Calculated properties

## monoclinic hafnium oxide, pair made of a S-on-O substitution and a Sr-on-Hf substitution, charge +1, spin 1/2, on the O site with 3 Hf at a mean 2.08 Å, about C1 symmetry, nucleus: O with 3 Hf at 2.04 to 2.13 Å, 2.55 Å from the atom with the most spin
HSE06 results
remark: this charge is never the stable one
¹⁷O principal hyperfine coupling constant (smallest in magnitude): -9.12 MHz
¹⁷O principal hyperfine coupling constant (middle by magnitude): -9.13 MHz
¹⁷O A-tensor eigenvalue of largest magnitude: -36.5 MHz
core contribution to the ¹⁷O Fermi contact term: 7.26 MHz

## monoclinic zirconia, vanadium-on-Zr substitution, charge -2, spin 3/2, about C1 symmetry, nucleus: O with 2 Zr at 1.97 to 2.09 Å and 1 V at 2.05 Å, 2.05 Å from the atom with the most spin
HSE06 results
¹⁷O principal hyperfine coupling constant (smallest in magnitude): 1.79 MHz
¹⁷O principal hyperfine coupling constant (middle by magnitude): 3.56 MHz
¹⁷O A-tensor eigenvalue of largest magnitude: 4.03 MHz
core contribution to the ¹⁷O Fermi contact term: -0.15 MHz

## alpha-Al2O3 (R-3c), Y on Al's site next to Zn on Al's site, charge +2, spin 3/2, about C1 symmetry, nucleus: O with 3 Al at 1.87 to 2.01 Å, 4.75 Å from the atom with the most spin
HSE06 results
remark: the ground state is unsure
¹⁷O principal hyperfine coupling constant (smallest in magnitude): 20.9 MHz
¹⁷O principal hyperfine coupling constant (middle by magnitude): 21.0 MHz
¹⁷O A-tensor eigenvalue of largest magnitude: -86.3 MHz
core contribution to the ¹⁷O Fermi contact term: 30.1 MHz

## quartz (silica) (P3₂21, No. 154), pair made of a P-on-Si substitution and a S-on-O substitution, charge 0, spin 1/2, about C1 symmetry, nucleus: O with 1 P at 1.59 Å and 1 Si at 1.64 Å, 1.59 Å from the atom with the most spin
HSE06 results
remark: this charge is never the stable one
¹⁷O principal hyperfine coupling constant (smallest in magnitude): -6.97 MHz
¹⁷O principal hyperfine coupling constant (middle by magnitude): -8.40 MHz
¹⁷O A-tensor eigenvalue of largest magnitude: -16.4 MHz
core contribution to the ¹⁷O Fermi contact term: 1.19 MHz

## β-gallium oxide (C2/m, No. 12), pair made of a Fe-on-Ga substitution and a Li-on-Ga substitution, charge -1, spin 2, on the Ga site with 4 O at a mean 1.84 Å and the Ga site with 6 O at a mean 2.00 Å, about C1 symmetry, nucleus: O with 3 Ga at 1.88 to 2.09 Å and 1 Fe at 2.01 Å, 2.01 Å from the atom with the most spin
HSE06 results
¹⁷O principal hyperfine coupling constant (smallest in magnitude): -6.89 MHz
¹⁷O principal hyperfine coupling constant (middle by magnitude): -8.23 MHz
¹⁷O A-tensor eigenvalue of largest magnitude: -13.6 MHz
core contribution to the ¹⁷O Fermi contact term: 1.31 MHz

## HfZrO4 (Pc), Mg on Hf's site next to Ta on Hf's site, polar orthorhombic phase, Hf and Zr in alternate (001) planes, charge -2, spin 1/2, about C1 symmetry, nucleus: O with 1 Ta at 2.12 Å, 2 Zr at 2.15 to 2.23 Å and 1 Hf at 2.25 Å, 2.12 Å from the atom with the most spin
HSE06 results
¹⁷O principal hyperfine coupling constant (smallest in magnitude): 4.29 MHz
¹⁷O principal hyperfine coupling constant (middle by magnitude): 5.26 MHz
¹⁷O A-tensor eigenvalue of largest magnitude: -5.72 MHz
core contribution to the ¹⁷O Fermi contact term: 1.31 MHz

## α-quartz GeO2 (P3121), Al on Ge's site, charge +1, spin 1, about C2 symmetry, nucleus: O with 2 Ge at 1.72 to 1.76 Å, 2.74 Å from the atom with the most spin, mean of 2 alike
HSE06 results
¹⁷O principal hyperfine coupling constant (smallest in magnitude): 1.60 MHz
¹⁷O principal hyperfine coupling constant (middle by magnitude): 1.79 MHz
¹⁷O A-tensor eigenvalue of largest magnitude: -9.97 MHz
core contribution to the ¹⁷O Fermi contact term: 3.06 MHz